DFT results

[ωB97M-V/SMD//B3LYP-D4 with no outer waters] ligand substitution reaction [Fe(NH2OH)(H2O)5]³⁺ + NH2OH → [Fe(NH2OH)2(H2O)4]³⁺ + H2O in water, ligand, in any protonation state: hydroxylamine (remark: this method missed its lab check; the method's mean absolute error on like measurements is 8.1 log units): log K for binding at 25 °C = 6.1, standard Gibbs energy of reaction (Δ_rG°) at 25 °C = -34.9 kJ mol⁻¹
[a collision-limit estimate on r2SCAN-D4//PBE0-D3(BJ)] the gas-phase reaction Sn(OiPr)4 → Sn(OiPr)3 + OiPr (remark: not checked against measurements): log10 of an upper bound on the high-pressure rate constant in s⁻¹ at 200 °C = -11.4, log10 of an upper bound on the high-pressure rate constant in s⁻¹ at 300 °C = -5.7, log10 of an upper bound on the high-pressure rate constant in s⁻¹ at 400 °C = -1.8
[r2SCAN+rVV10] single Cu atom on unsupported 1H-phase MoS2 monolayer with one Mo atom removed, at the transition state for crossing the sheet (remark: the saddle is unconfirmed): d_⊥ from the sheet mid-plane = 0.35 Å, Cu Bader charge = 0.61 e, m_Hirshfeld(Cu) = 0.09 Bohr magnetons, total spin moment of the cell = 1 Bohr magnetons, closest Cu–S distance = 2.29 Å, closest Cu–Mo distance = 2.87 Å
[HSE06-D3(BJ)] bare β-Si3N4(0001), band of the antisymmetric Si-N stretch of N bonded to Hf and two Si (3 modes per cell) at the reacting site after the step HfCl4 → HfCl3* + Cl*, 1.5 nm² cell (remark: such values missed their lab check in r2SCAN+rVV10; the product may have lower forms): harmonic vibrational frequency (intensity-weighted average) = 985 cm^-1
[r2SCAN ΔSCF on r2SCAN+rVV10 geometries] Si(100)-(2×1) with one OH and one H coadsorbed on each dimer in a non-alternating arrangement along the row, C atom (in a molecule with no bond to the surface; bonded to 3 H and O) of intact adsorbed MeOH, coverage 0.85 × 10¹⁴ cm⁻² (remark: not checked against measurements): C 1s binding energy shift relative to C bonded to 3 H and O in gas-phase methanol = -1.64 eV, initial-state part of the C 1s shift (relative to C bonded to 3 H and O in gaseous MeOH) = 0.06 eV, final-state (screening) part of the C 1s shift (relative to C bonded to 3 H and O in gaseous MeOH) = -1.70 eV
[RPBE//rev-vdW-DF2] scission of SiH2Cl2* into SiHCl2* and H* on Si-terminated MnP-type RhSi(011) (cell axes ordered b < a < c) (remark: not checked against measurements): Δ_rE for separately adsorbed species = -1.03 eV
[r2SCAN+rVV10] amorphous HfSiO4, one He atom, at one cell's lowest site, centred 3.04 Å from the nearest atom of the undisturbed glass, closest contact He to O 3.04 Å, at rest (remark: a learned potential made the glass): helium partial charge from Bader analysis = -0.01 e, maximum atomic displacement of the glass = 0.02 Å, glass deformation energy E_def = 0.00 eV
[PBEsol ΔSCF on r2SCAN+rVV10 geometries] clean Ge(100)-p(2×2) surface with asymmetric dimers, I atom (in H2ISi; bonded to Si, and to Ge of the surface) of reacted SiH2I2 (split into H2ISi (on Ge) and I (on Ge)), coverage 0.78 × 10¹⁴ cm⁻² (remark: not checked against measurements; other products may be lower): I 3d5/2 binding energy shift relative to I bonded to Si in gas-phase SiH2I2 = -1.41 eV
[r²SCAN] cubic hafnium nitride (HfN) in Fm-3m, No. 225, substitutional Pt impurity at the N site (PtN), rich limits from the elemental reference phases or the onset of spontaneous vacancy formation, neglecting secondary compound phases (remark: not checked against measurements): dissolution energy of Pt from bulk Pt (Hf-rich) = 2.83 eV, dissolution energy of Pt from bulk Pt (N-rich) = 3.71 eV
[r2SCAN+rVV10] w-GaN:Lu with Lu at 16.7% of cation sites, (0001) thin film under -1% biaxial strain, one quasirandom Ga40Lu8N48 supercell (remark: not checked against measurements): thickness-mode electromechanical coupling coefficient kt² = 3.2 %
[ωB97M-V//ωB97X-D3(BJ)] gas-phase dissociation TaCl(OEt)⁻ → TaCl⁻ + OEt (remark: not checked against measurements; a ground state's spin is unsure; a structure keeps a stray imaginary mode): 0 K dissociation energy = 5.06 eV
[rev-vdW-DF2 on r2SCAN+rVV10 geometries] hydrogenated amorphous silicon nitride (SiN:H) with 20% H (modelled as Si44N62H26), reaction Si-N + HF → Si-F + H-N of one molecule with one Si-N bond, at one 1.86 Å bond picked for a low product, with the attacked Si bonded to 4 N, and the leaving N to 3 Si at angles of 120° and 128° to the bond (remark: not checked against measurements; the glass is a bond-switching model): reactant complex energy with respect to the isolated molecule and the empty glass = 0.18 eV
[PBEsol] coherent, periodic (001) multilayer of perovskite-phase SrTiO3 and BaZrO3, 3 and 1 cation planes in turn, stress-free, space group Pc, pseudocubic axes a ≤ b, single domain at 0 K and fixed strain (remark: the same calculation in r2SCAN+rVV10 missed its lab check; the cell is polar, so this may be a frozen ferroelectric's response; omits the quantum motion that keeps real SrTiO3 non-polar): out-of-plane ε_r between E = ±1 MV/cm = 84.5, polarization induced by 1 MV/cm (normal to the layers, in the stiffer sense) = 6.74 μC/cm², energy density stored at 1 MV/cm (normal to the layers, in the stiffer sense) = 3.25 J/cm³, polarization induced by 1 MV/cm (normal to the layers, in the softer sense) = 8.05 μC/cm², energy density stored at 1 MV/cm (normal to the layers, in the softer sense) = 4.09 J/cm³
[HSE06 ΔSCF on r2SCAN geometries] monoclinic ZrO2 in P21/c, Si on Zr's site next to a vacancy of O, charge +2, on the O site with 4 Zr at 2.15 to 2.27 Å and the O site with 3 Zr at 2.05 to 2.16 Å, atom: O with 1 Si at 1.70 Å and 2 Zr at 2.17 to 2.69 Å, part of the defect (remark: such values missed their lab check): O 1s core-level shift with respect to the site-averaged pristine bulk value = 1.18 eV
[HSE06 on r2SCAN geometries] amorphous In-Ga-Zn oxide (In:Ga:Zn = 5:1:6), O atom (bonded to 1 In and 3 Zn; 2.84 Å from the defect) at an O vacancy (charge 0; the missing O was bonded to 1 In and 3 Zn; nearest metals In at 1.5 Å, Zn at 1.8 Å, Zn at 1.9 Å, Zn at 2.6 Å and Zn at 3.0 Å) (remark: such values missed their lab check; a learned potential made the glass): ¹⁷O quadrupolar coupling constant C_Q = 1.12 MHz
[ωB97M-V//ωB97X-D3(BJ)] dissociative ionization of gaseous RuCl(CO)4 by electron impact to give RuCl(CO)3 + CO⁺ + 2 e⁻ (remark: not checked against measurements): thermodynamic threshold energy at 0 K = 15.10 eV
[r2SCAN+rVV10] LaF3(0001) slab, reaction La(hfac)* + 2 F* → La vacancy + LaF2(hfac)(g) at a top La atom (originally bonded to 9 F), 1.33 nm² supercell (remark: not checked against measurements): ΔE_des of the etch product = 6.14 eV
[optB88-vdW//rev-vdW-DF2] the reaction NH2NH* → NHNH* + H* on Mo/N-terminated β-Mo2N(001) (remark: not checked against measurements): Δ_rE for separately adsorbed species = -0.68 eV
[RPBE on rescaled r2SCAN geometries] cubic scandium trialuminide (Al3Sc) in Pm-3m, No. 221, Cl bound to the Sc vacancy, Cl coordinated by 12 Al, vacancy formation energy included, Cl referenced to Cl2 gas and removed Sc to elemental Sc (remark: not checked against measurements): dissolution energy neglecting zero-point vibrations = 3.01 eV, ZPE-corrected solution energy (ZPE from r2SCAN) = 3.02 eV
[scalar-relativistic LDA] isolated system of one neutral carbon atom and one neutral cadmium atom, lowest-lying state found, measured from the free-atom dissociation limit (remark: not checked against measurements): interaction energy at a separation of 0.15 Å = 9478.8 eV, interaction energy at a separation of 0.2 Å = 5567.1 eV, interaction energy at a separation of 0.25 Å = 3490.9 eV, interaction energy at a separation of 0.3 Å = 2284.6 eV, interaction energy at a separation of 0.35 Å = 1560.7 eV, interaction energy at a separation of 0.4 Å = 1110.8 eV
[PBEsol] tetragonal ordered PtCd0.5Zn0.5 in P4/mmm, No. 123: a = 2.9024 Å, c = 7.249 Å; vs lab value: a = 2.9, c = 7.24 Å (Guinier powder diffraction)
[r²SCAN] amorphous In2O3, In atom (bonded to 6 O; 3.90 Å from the defect) at interstitial H (charge -1; as H on metal; nearest metals In at 1.9 Å, In at 1.9 Å, In at 2.6 Å, In at 2.6 Å and In at 3.8 Å) (remark: such values missed their lab check, which had only other elements; a learned potential made the glass; usually not the lowest form at this charge): ¹¹⁵In quadrupolar coupling constant C_Q = 193 MHz, η_Q = 0.80
[PBEsol (partly with r2SCAN force constants) + T-matrix and Boltzmann transport] corundum (aluminum oxide), substitutional Ru impurity at the Al site (RuAl), q = -1, n_def = 1 × 10²⁰ cm⁻³, no scattering by free carriers (remark: the same calculation in r2SCAN missed its lab check on dopants that give free carriers; the defect's scattering is probably a little low): mean phonon relaxation rate due to defect scattering at 2 THz = 1.3 ns⁻¹, mean phonon relaxation rate due to defect scattering at 3 THz = 8.3 ns⁻¹, mean phonon relaxation rate due to defect scattering at 4 THz = 38 ns⁻¹, mean phonon relaxation rate due to defect scattering at 6 THz = 200 ns⁻¹, mean phonon relaxation rate due to defect scattering at 8 THz = 140 ns⁻¹, mean phonon relaxation rate due to defect scattering at 12 THz = 130 ns⁻¹
[CCSD(T)//ωB97X-D3(BJ)] the gas-phase dissociative ionization e⁻ + SiCl(NH2)2 → Si(NH2)2 + Cl⁺ + 2 e⁻ (remark: not checked against measurements): thermodynamic threshold energy at 0 K = 15.59 eV